Relaxed structures from a DFT study of Cl substituting for Si at the metastable form of the coincidence interface of C54 TiSi2(001) with N-terminated TiN(111)

They can include metastable forms and reference structures, such as a clean host or a free molecule. Learned potentials proposed many of the starting structures, and made any amorphous part.

A slab (ClN76Si79Ti97), relaxed in r2SCAN with the first 59 atoms held:
253
Lattice="11.873 4.1324 0 2.3153 12.3972 0 0 0 33.23" pbc="T T F"
Ti 6.681 12.847 12.448
Ti 1.513 0.639 12.522
Ti 5.979 2.877 12.541
Ti 7.616 5.262 12.514
Ti 4.733 5.464 12.549
Ti 12.098 7.407 12.549
Ti 9.21 7.651 12.517
Ti 6.356 7.856 12.505
Ti 3.435 8.077 12.505
Ti 7.928 10.238 12.548
Ti 5.11 10.427 12.481
Ti 3.102 3.053 12.57
Ti 10.534 5.026 12.566
Ti 1.791 5.681 12.616
Ti 10.799 10.035 12.579
Ti 2.23 10.663 12.608
Ti 12.423 12.433 12.615
Ti 9.538 12.677 12.582
Ti 11.206 15.053 12.567
N 4.486 2.087 13.59
N 1.609 2.26 13.645
N 10.602 6.675 13.614
N 7.726 6.929 13.596
N 1.984 7.333 13.628
N 6.113 4.529 13.705
N 6.452 9.472 13.668
N 5.291 12.108 13.702
N 9.004 4.4 13.827
N 9.258 9.31 13.815
N 3.703 9.65 13.781
N 10.833 11.763 13.75
N 7.948 11.984 13.769
N 2.391 12.278 13.806
N 9.711 14.342 13.759
N 12.093 9.033 13.856
N 12.606 14.183 13.867
N 3.217 4.712 14.22
N 4.814 7.095 14.188
Si 4.128 8.533 15.147
Ti 4.155 11.219 15.131
Si 6.618 12.36 15.052
Ti 9.077 11.016 15.167
Si 8.97 5.514 15.3
Ti 6.744 7.011 15.324
Ti 11.276 15.274 15.314
Si 1.839 1.852 15.378
Ti 4.311 2.91 15.352
Si 6.627 4.293 15.409
Si 4.253 5.746 15.351
Ti 11.431 7.12 15.373
Si 9.136 8.355 15.383
Si 6.536 9.832 15.397
Si 11.361 12.067 15.446
Si 13.204 13.62 15.448
Si 9.004 14.188 15.393
Si 11.645 4.557 15.455
Ti 1.834 7.019 15.526
Si 11.561 9.672 15.485
Si 1.997 4.238 15.583
N 4.492 2.131 6.512
N 1.606 2.35 6.52
N 8.991 4.295 6.523
N 6.107 4.516 6.523
N 3.222 4.738 6.53
N 10.604 6.695 6.522
N 7.722 6.906 6.512
N 4.834 7.121 6.518
N 1.954 7.342 6.543
N 12.217 9.093 6.538
N 9.342 9.304 6.518
N 6.456 9.517 6.503
N 3.566 9.732 6.517
N 10.96 11.694 6.539
N 8.079 11.915 6.509
N 5.188 12.133 6.5
N 2.306 12.348 6.519
N 12.568 14.083 6.536
N 9.697 14.304 6.526
Ti 2.987 1.401 7.331
Ti 11.981 5.747 7.349
Ti 9.1 5.964 7.343
Ti 6.218 6.186 7.342
Ti 7.836 8.576 7.332
Ti 4.951 8.792 7.333
Ti 9.45 10.969 7.347
Ti 6.569 11.188 7.318
Ti 3.688 11.401 7.332
Ti 8.185 13.583 7.337
Ti 7.483 3.576 7.351
Ti 4.6 3.794 7.351
Ti 1.721 4.011 7.361
Ti 3.334 6.402 7.363
Ti 10.717 8.356 7.354
Ti 2.071 9.008 7.37
Ti 12.329 10.752 7.383
Ti 11.067 13.358 7.368
Ti 12.682 15.75 7.356
N 1.493 0.676 8.874
N 5.998 2.849 8.875
N 3.106 3.077 8.881
N 10.494 5.024 8.887
N 7.62 5.236 8.879
N 4.72 5.457 8.894
N 1.838 5.677 8.906
N 12.101 7.426 8.886
N 9.222 7.637 8.881
N 6.335 7.842 8.867
N 3.453 8.063 8.886
N 10.834 10.031 8.911
N 7.962 10.245 8.868
N 5.069 10.464 8.857
N 2.19 10.673 8.89
N 12.447 12.419 8.912
N 9.58 12.639 8.891
N 6.693 12.862 8.865
N 11.199 15.027 8.9
Ti 4.495 2.158 10.019
Ti 1.605 2.348 10.042
Ti 9 4.295 10.035
Ti 10.61 6.686 10.038
Ti 7.711 6.893 10.024
Ti 4.83 7.116 10.023
Ti 9.339 9.3 10.03
Ti 6.451 9.513 10.017
Ti 3.571 9.724 10.035
Ti 8.079 11.912 10.008
Ti 5.183 12.124 9.986
Ti 9.697 14.315 10.037
Ti 6.108 4.52 10.07
Ti 3.228 4.74 10.069
Ti 1.955 7.325 10.096
Ti 12.222 9.089 10.064
Ti 10.96 11.697 10.091
Ti 2.311 12.333 10.059
Ti 12.584 14.076 10.069
N 6.578 11.177 11.229
N 2.993 1.411 11.26
N 7.504 3.576 11.299
N 4.599 3.806 11.309
N 1.727 4.014 11.32
N 12.001 5.738 11.29
N 9.12 5.966 11.294
N 6.206 6.178 11.291
N 3.331 6.391 11.327
N 10.719 8.375 11.298
N 7.827 8.576 11.268
N 4.96 8.772 11.256
N 2.069 9.005 11.328
N 9.432 10.984 11.323
N 3.706 11.385 11.295
N 11.063 13.374 11.332
N 8.193 13.595 11.264
N 12.706 15.745 11.328
N 12.322 10.753 11.353
Ti 3.026 9.072 17.383
Ti 7.818 9.079 17.436
Si 7.788 11.802 17.423
Ti 10.167 13.196 17.436
Ti 5.479 13.252 17.382
Si 7.791 3.538 17.536
Ti 5.463 4.993 17.478
Ti 10.216 4.963 17.462
Si 7.915 6.382 17.544
Si 5.431 7.723 17.489
Si 10.206 10.43 17.542
Si 5.458 10.586 17.482
Si 3.012 11.803 17.476
Si 12.57 14.686 17.514
Si 5.5 2.24 17.574
Si 0.789 2.265 17.628
Si 3.119 3.586 17.596
Si 3.152 6.337 17.552
Si 10.186 7.664 17.588
Ti 12.633 9.086 17.651
Si 12.511 11.752 17.694
Si 3.12 2.192 19.65
Si 5.451 3.568 19.65
Si 10.159 3.591 19.633
Si 5.508 6.38 19.622
Si 3.043 7.733 19.612
Si 7.82 7.707 19.633
Ti 5.446 9.122 19.604
Si 3.119 10.486 19.591
Si 7.867 10.489 19.61
Si 5.389 11.854 19.617
Ti 7.806 13.197 19.634
Si 10.216 14.596 19.638
Ti 0.726 0.799 19.684
Si 0.695 3.547 19.747
Ti 3.097 4.982 19.686
Ti 7.835 4.959 19.65
Si 10.257 6.332 19.672
Ti 10.221 9.078 19.703
Si 10.159 11.81 19.659
Ti 12.56 13.255 19.653
Si 12.616 10.482 19.765
Si 9.05 4.283 21.745
Ti 4.266 7.048 21.729
Si 6.676 8.425 21.738
Si 4.229 9.831 21.747
Ti 13.749 15.296 21.707
Si 4.269 1.492 21.764
Ti 1.937 2.911 21.846
Ti 6.668 2.866 21.787
Si 4.335 4.287 21.755
Si 6.62 5.631 21.788
Ti 9.031 7.055 21.79
Si 1.927 8.423 21.773
Si 8.981 9.764 21.815
Ti 6.646 11.171 21.767
Si 9.048 12.556 21.816
Si 11.322 13.834 21.818
Si 1.892 5.631 21.853
Si 11.406 5.651 21.854
Si 11.398 8.417 21.885
Ti 11.375 11.146 21.856
Si 4.297 12.566 21.854
Si 4.182 5.654 23.832
Si 4.462 8.5 23.813
Si 13.593 13.948 23.777
Si 2.014 1.58 23.945
Ti 4.354 2.912 23.892
Si 11.385 4.179 23.865
Si 6.665 4.263 23.928
Si 9.023 5.671 23.87
Ti 6.555 7.015 23.945
Si 8.785 8.442 23.921
Si 6.626 9.706 23.917
Ti 11.386 15.307 23.879
Ti 1.977 7.095 23.976
Si 11.679 9.702 23.975
Ti 4.301 11.146 24.02
Ti 8.977 11.122 23.999
Si 11.38 12.463 24.031
Si 6.84 12.682 23.961
Si 1.993 4.322 24.096
Ti 11.375 7.01 24.054
Si 9.035 13.879 24.113
Si 0.643 0.89 25.749
Si 3.034 9.17 25.669
Si 10.109 9.352 25.695
Si 4.303 7.157 25.802
Si 6.742 11.155 25.757
Si 7.659 5.682 25.905
Ti 12.384 13.754 25.916
Ti 10.025 4.647 25.989
Ti 5.263 4.883 25.981
Ti 7.5 3.087 26.119
Si 9.614 7.122 26.062
Ti 5.445 13.221 26.09
Si 3.047 3.392 26.164
Si 5.148 2.268 26.382
Cl 11.734 15.263 27.748

A slab (N76Si80Ti97), relaxed in r2SCAN with the first 59 atoms held:
253
Lattice="11.873 4.1324 0 2.3153 12.3972 0 0 0 33.23" pbc="T T F"
Ti 6.681 12.847 12.448
Ti 1.513 0.639 12.522
Ti 5.979 2.877 12.541
Ti 7.616 5.262 12.514
Ti 4.733 5.464 12.549
Ti 12.098 7.407 12.549
Ti 9.21 7.651 12.517
Ti 6.356 7.856 12.505
Ti 3.435 8.077 12.505
Ti 7.928 10.238 12.548
Ti 5.11 10.427 12.481
Ti 3.102 3.053 12.57
Ti 10.534 5.026 12.566
Ti 1.791 5.681 12.616
Ti 10.799 10.035 12.579
Ti 2.23 10.663 12.608
Ti 12.423 12.433 12.615
Ti 9.538 12.677 12.582
Ti 11.206 15.053 12.567
N 4.486 2.087 13.59
N 1.609 2.26 13.645
N 10.602 6.675 13.614
N 7.726 6.929 13.596
N 1.984 7.333 13.628
N 6.113 4.529 13.705
N 6.452 9.472 13.668
N 5.291 12.108 13.702
N 9.004 4.4 13.827
N 9.258 9.31 13.815
N 3.703 9.65 13.781
N 10.833 11.763 13.75
N 7.948 11.984 13.769
N 2.391 12.278 13.806
N 9.711 14.342 13.759
N 12.093 9.033 13.856
N 12.606 14.183 13.867
N 3.217 4.712 14.22
N 4.814 7.095 14.188
Si 4.128 8.533 15.147
Ti 4.155 11.219 15.131
Si 6.618 12.36 15.052
Ti 9.077 11.016 15.167
Si 8.97 5.514 15.3
Ti 6.744 7.011 15.324
Ti 11.276 15.274 15.314
Si 1.839 1.852 15.378
Ti 4.311 2.91 15.352
Si 6.627 4.293 15.409
Si 4.253 5.746 15.351
Ti 11.431 7.12 15.373
Si 9.136 8.355 15.383
Si 6.536 9.832 15.397
Si 11.361 12.067 15.446
Si 13.204 13.62 15.448
Si 9.004 14.188 15.393
Si 11.645 4.557 15.455
Ti 1.834 7.019 15.526
Si 11.561 9.672 15.485
Si 1.997 4.238 15.583
N 4.492 2.131 6.512
N 1.606 2.35 6.52
N 8.991 4.295 6.523
N 6.107 4.516 6.523
N 3.222 4.738 6.53
N 10.604 6.695 6.522
N 7.722 6.906 6.512
N 4.834 7.121 6.518
N 1.954 7.342 6.543
N 12.217 9.093 6.538
N 9.342 9.304 6.518
N 6.456 9.517 6.503
N 3.566 9.732 6.517
N 10.96 11.694 6.539
N 8.079 11.915 6.509
N 5.188 12.133 6.5
N 2.307 12.348 6.519
N 12.568 14.083 6.536
N 9.697 14.304 6.526
Ti 2.987 1.401 7.331
Ti 11.981 5.747 7.349
Ti 9.1 5.964 7.343
Ti 6.218 6.186 7.342
Ti 7.836 8.576 7.332
Ti 4.951 8.792 7.333
Ti 9.45 10.969 7.347
Ti 6.569 11.188 7.318
Ti 3.688 11.401 7.332
Ti 8.185 13.583 7.337
Ti 7.484 3.576 7.351
Ti 4.6 3.795 7.351
Ti 1.721 4.011 7.361
Ti 3.334 6.402 7.363
Ti 10.717 8.356 7.354
Ti 2.071 9.008 7.37
Ti 12.329 10.752 7.383
Ti 11.067 13.358 7.368
Ti 12.682 15.75 7.356
N 1.493 0.676 8.874
N 5.998 2.849 8.875
N 3.106 3.077 8.881
N 10.495 5.024 8.886
N 7.62 5.236 8.879
N 4.72 5.457 8.894
N 1.838 5.677 8.906
N 12.101 7.426 8.886
N 9.222 7.637 8.881
N 6.335 7.842 8.867
N 3.453 8.063 8.886
N 10.834 10.031 8.911
N 7.962 10.245 8.867
N 5.07 10.464 8.858
N 2.19 10.673 8.89
N 12.447 12.419 8.912
N 9.579 12.639 8.891
N 6.693 12.862 8.865
N 11.199 15.027 8.9
Ti 4.495 2.157 10.019
Ti 1.605 2.348 10.043
Ti 9 4.295 10.035
Ti 10.61 6.686 10.038
Ti 7.711 6.892 10.023
Ti 4.83 7.115 10.024
Ti 9.339 9.3 10.031
Ti 6.45 9.513 10.016
Ti 3.571 9.724 10.036
Ti 8.079 11.912 10.008
Ti 5.183 12.124 9.986
Ti 9.697 14.315 10.037
Ti 6.108 4.52 10.07
Ti 3.227 4.74 10.069
Ti 1.955 7.326 10.096
Ti 12.222 9.089 10.064
Ti 10.96 11.697 10.091
Ti 2.311 12.333 10.059
Ti 12.584 14.076 10.069
N 6.578 11.177 11.229
N 2.993 1.411 11.26
N 7.504 3.576 11.299
N 4.599 3.806 11.309
N 1.727 4.014 11.32
N 12.001 5.738 11.29
N 9.12 5.966 11.294
N 6.206 6.178 11.291
N 3.331 6.391 11.328
N 10.719 8.375 11.299
N 7.827 8.576 11.268
N 4.96 8.772 11.255
N 2.068 9.005 11.328
N 9.433 10.984 11.323
N 3.706 11.385 11.295
N 11.064 13.375 11.332
N 8.193 13.595 11.264
N 12.706 15.745 11.328
N 12.322 10.753 11.353
Ti 3.026 9.073 17.387
Ti 7.818 9.074 17.434
Si 7.785 11.808 17.413
Ti 10.169 13.198 17.428
Ti 5.478 13.253 17.375
Si 7.789 3.545 17.541
Ti 5.46 4.997 17.477
Ti 10.216 4.957 17.469
Si 5.428 7.721 17.494
Si 10.204 10.428 17.531
Si 5.452 10.579 17.476
Si 3.006 11.799 17.477
Si 12.575 14.682 17.525
Si 5.506 2.245 17.565
Si 0.79 2.265 17.625
Si 3.119 3.588 17.595
Si 3.15 6.337 17.559
Si 7.915 6.373 17.555
Si 10.184 7.655 17.59
Ti 12.631 9.085 17.648
Si 12.515 11.767 17.692
Si 3.12 2.189 19.646
Si 5.426 3.579 19.633
Si 5.507 6.378 19.639
Si 3.042 7.737 19.624
Si 7.817 7.701 19.637
Ti 5.449 9.119 19.606
Si 3.108 10.487 19.597
Si 7.867 10.486 19.591
Si 10.17 11.809 19.624
Si 5.394 11.857 19.591
Ti 7.801 13.203 19.623
Si 10.226 14.586 19.626
Ti 0.721 0.801 19.68
Si 0.688 3.545 19.746
Si 10.163 3.589 19.661
Ti 7.838 4.949 19.679
Ti 3.097 4.978 19.695
Si 10.256 6.33 19.679
Ti 10.22 9.078 19.696
Si 12.604 10.482 19.748
Ti 12.556 13.257 19.676
Ti 6.667 2.896 21.711
Ti 4.259 7.037 21.75
Si 4.217 9.81 21.747
Ti 6.63 11.146 21.733
Si 9.024 12.512 21.749
Ti 13.753 15.299 21.742
Si 4.297 1.525 21.773
Ti 1.942 2.916 21.838
Si 9.059 4.248 21.807
Si 4.333 4.272 21.806
Si 6.598 5.634 21.809
Si 1.875 5.671 21.813
Ti 9.022 7.027 21.792
Si 1.937 8.447 21.798
Si 6.682 8.394 21.756
Si 8.959 9.75 21.794
Ti 11.364 11.163 21.826
Si 4.304 12.527 21.79
Si 11.409 5.654 21.87
Si 11.388 8.42 21.893
Si 11.33 13.881 21.868
Si 2.048 1.454 23.849
Si 4.51 8.501 23.822
Si 8.991 13.841 23.779
Si 13.574 13.971 23.843
Si 6.562 4.197 23.901
Si 11.402 4.213 23.891
Si 4.136 5.649 23.881
Si 9.039 5.646 23.893
Si 8.786 8.429 23.917
Si 6.653 9.703 23.901
Si 6.748 12.555 23.875
Ti 4.275 2.877 24.033
Si 1.913 4.413 23.986
Ti 6.605 6.953 24.048
Ti 1.97 7.116 23.977
Si 11.621 9.781 23.957
Ti 9.008 11.09 23.997
Ti 4.351 11.15 24.019
Si 11.375 12.453 24.032
Ti 11.331 7.034 24.106
Ti 11.329 15.309 24.058
Si 3.127 9.241 25.686
Si 10.129 9.275 25.682
Si 0.799 1.118 25.837
Si 4.388 7.235 25.836
Si 6.87 11.098 25.776
Si 2.274 3.159 25.928
Si 7.712 4.863 25.932
Ti 6.539 2.438 25.996
Ti 10.261 4.843 26.008
Ti 5.22 4.929 26
Si 9.148 7.117 25.986
Ti 5.607 13.191 26.013
Ti 12.454 13.482 25.994
Si 11.156 15.396 26.905
Si 4.28 2.869 27.02

A slab (ClN76Si79Ti97, net moment 1 μB), relaxed in r2SCAN with the first 59 atoms held:
253
Lattice="11.873 4.1324 0 2.3153 12.3972 0 0 0 33.23" pbc="T T F"
Ti 6.681 12.847 12.448
Ti 1.513 0.639 12.522
Ti 5.979 2.877 12.541
Ti 7.616 5.262 12.514
Ti 4.733 5.464 12.549
Ti 12.098 7.407 12.549
Ti 9.21 7.651 12.517
Ti 6.356 7.856 12.505
Ti 3.435 8.077 12.505
Ti 7.928 10.238 12.548
Ti 5.11 10.427 12.481
Ti 3.102 3.053 12.57
Ti 10.534 5.026 12.566
Ti 1.791 5.681 12.616
Ti 10.799 10.035 12.579
Ti 2.23 10.663 12.608
Ti 12.423 12.433 12.615
Ti 9.538 12.677 12.582
Ti 11.206 15.053 12.567
N 4.486 2.087 13.59
N 1.609 2.26 13.645
N 10.602 6.675 13.614
N 7.726 6.929 13.596
N 1.984 7.333 13.628
N 6.113 4.529 13.705
N 6.452 9.472 13.668
N 5.291 12.108 13.702
N 9.004 4.4 13.827
N 9.258 9.31 13.815
N 3.703 9.65 13.781
N 10.833 11.763 13.75
N 7.948 11.984 13.769
N 2.391 12.278 13.806
N 9.711 14.342 13.759
N 12.093 9.033 13.856
N 12.606 14.183 13.867
N 3.217 4.712 14.22
N 4.814 7.095 14.188
Si 4.128 8.533 15.147
Ti 4.155 11.219 15.131
Si 6.618 12.36 15.052
Ti 9.077 11.016 15.167
Si 8.97 5.514 15.3
Ti 6.744 7.011 15.324
Ti 11.276 15.274 15.314
Si 1.839 1.852 15.378
Ti 4.311 2.91 15.352
Si 6.627 4.293 15.409
Si 4.253 5.746 15.351
Ti 11.431 7.12 15.373
Si 9.136 8.355 15.383
Si 6.536 9.832 15.397
Si 11.361 12.067 15.446
Si 13.204 13.62 15.448
Si 9.004 14.188 15.393
Si 11.645 4.557 15.455
Ti 1.834 7.019 15.526
Si 11.561 9.672 15.485
Si 1.997 4.238 15.583
N 4.492 2.131 6.512
N 1.606 2.35 6.52
N 8.991 4.295 6.523
N 6.107 4.516 6.523
N 3.222 4.738 6.531
N 10.604 6.695 6.522
N 7.722 6.906 6.512
N 4.834 7.121 6.518
N 1.954 7.342 6.543
N 12.217 9.093 6.538
N 9.342 9.304 6.518
N 6.456 9.517 6.503
N 3.566 9.732 6.517
N 10.96 11.694 6.539
N 8.079 11.915 6.509
N 5.188 12.133 6.5
N 2.306 12.348 6.519
N 12.568 14.083 6.536
N 9.697 14.304 6.526
Ti 2.987 1.401 7.331
Ti 11.981 5.747 7.349
Ti 9.1 5.964 7.343
Ti 6.218 6.186 7.342
Ti 7.836 8.576 7.332
Ti 4.951 8.792 7.333
Ti 9.45 10.969 7.347
Ti 6.569 11.188 7.317
Ti 3.688 11.401 7.332
Ti 8.185 13.583 7.337
Ti 7.484 3.576 7.351
Ti 4.6 3.795 7.351
Ti 1.721 4.011 7.361
Ti 3.334 6.402 7.363
Ti 10.717 8.356 7.354
Ti 2.071 9.008 7.37
Ti 12.329 10.752 7.383
Ti 11.067 13.358 7.368
Ti 12.682 15.75 7.355
N 1.493 0.676 8.874
N 5.998 2.849 8.876
N 3.106 3.077 8.881
N 10.495 5.024 8.886
N 7.62 5.236 8.879
N 4.72 5.457 8.894
N 1.838 5.677 8.906
N 12.101 7.426 8.886
N 9.222 7.636 8.881
N 6.335 7.842 8.867
N 3.452 8.063 8.886
N 10.834 10.031 8.911
N 7.962 10.245 8.867
N 5.07 10.464 8.858
N 2.19 10.673 8.89
N 12.447 12.419 8.912
N 9.58 12.639 8.892
N 6.693 12.863 8.865
N 11.199 15.027 8.9
Ti 4.495 2.158 10.019
Ti 1.605 2.349 10.043
Ti 9 4.295 10.035
Ti 10.609 6.687 10.038
Ti 7.711 6.893 10.024
Ti 4.831 7.116 10.024
Ti 9.339 9.3 10.03
Ti 6.451 9.513 10.016
Ti 3.571 9.724 10.035
Ti 8.079 11.912 10.008
Ti 5.183 12.125 9.986
Ti 9.698 14.315 10.037
Ti 6.108 4.52 10.07
Ti 3.228 4.74 10.069
Ti 1.956 7.326 10.095
Ti 12.222 9.088 10.065
Ti 10.96 11.697 10.091
Ti 2.312 12.333 10.059
Ti 12.584 14.077 10.069
N 6.578 11.177 11.228
N 2.993 1.411 11.26
N 7.504 3.576 11.299
N 4.599 3.806 11.309
N 1.728 4.014 11.32
N 12.001 5.738 11.29
N 9.12 5.966 11.294
N 6.207 6.178 11.291
N 3.331 6.391 11.327
N 10.719 8.376 11.299
N 7.827 8.577 11.267
N 4.96 8.772 11.255
N 2.069 9.005 11.328
N 9.433 10.984 11.322
N 3.706 11.385 11.295
N 11.064 13.375 11.332
N 8.193 13.595 11.264
N 12.706 15.745 11.328
N 12.323 10.753 11.353
Ti 3.022 9.067 17.39
Ti 7.817 9.075 17.427
Si 7.783 11.813 17.411
Ti 10.164 13.198 17.433
Ti 5.475 13.251 17.376
Si 7.789 3.539 17.543
Ti 5.46 4.99 17.487
Ti 10.212 4.954 17.461
Si 7.913 6.379 17.547
Si 5.425 7.722 17.485
Si 10.205 10.43 17.536
Si 5.45 10.576 17.468
Si 2.999 11.782 17.472
Si 12.569 14.674 17.526
Si 5.505 2.248 17.578
Si 0.786 2.266 17.623
Si 3.118 3.587 17.593
Si 3.145 6.337 17.566
Si 10.184 7.66 17.582
Ti 12.629 9.085 17.652
Si 12.513 11.762 17.696
Si 3.122 2.189 19.647
Si 10.176 3.584 19.642
Si 5.507 6.388 19.636
Si 3.031 7.734 19.636
Si 7.816 7.708 19.625
Ti 5.442 9.117 19.595
Si 3.105 10.476 19.612
Si 7.863 10.494 19.569
Si 10.155 11.814 19.633
Si 5.381 11.852 19.583
Ti 7.804 13.202 19.638
Si 10.204 14.595 19.644
Ti 0.723 0.79 19.662
Si 0.701 3.534 19.748
Si 5.433 3.57 19.667
Ti 3.105 4.972 19.696
Ti 7.837 4.957 19.662
Si 10.265 6.326 19.657
Ti 10.221 9.077 19.698
Ti 12.545 13.248 19.684
Si 12.596 10.479 19.755
Si 9.082 4.269 21.749
Si 6.652 8.407 21.736
Ti 6.604 11.131 21.703
Ti 13.733 15.274 21.747
Si 4.271 1.533 21.774
Ti 1.93 2.859 21.849
Ti 6.671 2.903 21.788
Si 4.31 4.286 21.849
Si 6.602 5.643 21.779
Si 11.386 5.63 21.831
Si 1.885 5.652 21.805
Ti 4.255 7.048 21.764
Ti 9.048 7.038 21.762
Si 1.903 8.44 21.816
Si 4.24 9.78 21.763
Si 8.959 9.793 21.775
Ti 11.358 11.173 21.841
Si 4.28 12.516 21.79
Si 9.043 12.545 21.794
Si 11.294 13.862 21.841
Si 11.404 8.429 21.891
Si 4.051 8.525 23.845
Si 6.787 9.708 23.85
Si 6.606 12.465 23.775
Si 11.495 4.201 23.875
Si 1.718 4.367 23.878
Si 9.079 5.6 23.879
Si 4.377 5.75 23.87
Ti 6.692 7.051 23.941
Si 8.906 8.473 23.853
Si 8.692 13.835 23.895
Ti 11.318 15.328 23.919
Si 1.91 1.333 24.015
Si 6.723 4.34 23.97
Ti 1.912 7.004 23.953
Ti 11.323 7.068 24.05
Si 1.837 9.824 24.02
Si 11.501 9.807 24.019
Ti 4.314 11.123 24.005
Ti 8.99 11.129 24.009
Ti 4.191 2.973 24.05
Si 11.632 12.533 24.054
Si 5.535 8.754 25.666
Si 10.042 12.964 25.674
Si 2.94 5.285 25.767
Si 10.075 9.174 25.758
Si 1.833 2.943 25.888
Si 8.842 6.944 25.89
Si 6.347 10.954 25.903
Ti 5.924 13.419 25.918
Ti 10.543 4.983 25.995
Ti 5.631 5.349 25.986
Ti 6.417 2.714 26.067
Si 8.219 4.316 26.088
Ti 12.147 14.544 26.174
Si 4.13 3.395 26.766
Cl 13.71 15.768 27.624
